- Ga3InP2Sb2 (Pm), uniaxial strain ∥ [100]: -1.5%: DFT (PBEsol) density of states within about 0.2 eV of the Fermi energy 0.058 states/eV per atom, ΔE vs. the undeformed cell 2.132 meV per atom, uniaxial stress σ (positive in tension) -1.792 GPa
- AlGaN2 (P4/mmm), at p = 6 GPa: PET-OMat-S (machine-learned potential) volume 8.9 Å³ per atom
- CuCoHfSi2 (I-4m2): HSE06 hybrid DFT volume 13.6 Å³ per atom
- AlCaSr2 (P4mm): r2SCAN-L volume 39.0 Å³ per atom
- Ca6ZrSe8 (Fm-3m): DFT (PBEsol) min. optical phonon freq. at Γ (imag. as negative) 73.21 1/cm, average ε_∞ 6.223, mean phonon thermal conductivity κ_ph at a temperature of 300 K 4.154 W/(m K), direction-averaged lattice contribution to the thermal conductivity at room temperature with every element isotopically pure 4.276 W/(m K), zero-frequency electronic refractive index (directional average) 2.495, extraordinary minus ordinary refractive index 0.000
- CuTaTi (P4/nmm): HSE06 hybrid DFT density of states within about 0.2 eV of the Fermi energy 0.728 states/eV per atom
- Ga3SeS (P2/m): optB88-vdW volume 21.2 Å³ per atom
- MgCN2 (P63/mmc), +6.75% shear strain between [1-100] and [0001]: MACE-MPA-0 (machine-learned potential) ΔE vs. the undeformed cell 2.143 meV per atom, tangential stress 1.059 GPa